Simulation summary

Formula & Symmetry & Method & Result \\
\hline
rubidium potassium sodium chloride (Rb$_{2}$K$_{3}$NaCl$_{6}$) & No. 12 & r2SCAN+rVV10 shifted to the HSE06 gap & refractive index at long wavelengths 1.55; electronic permittivity 2.41; refractive index at 589 nm 1.57; birefringence at long wavelengths 0.001; birefringence at 589 nm 0.001; Abbe number 50 \\
V$_{7}$Al intermetallic & No. 166 & DFT-r2SCAN & mean Bader charge (V) 0.05 e; mean Bader charge (Al) -0.37 e \\